MACE-MPA-0 (machine-learned potential) gives LaCr$_{2}$SiGeC [P4mm, No. 99] an energy of mixing from LaCr2Si2C and LaCr2Ge2C in the P4/mmm structure of 3.128 meV/atom.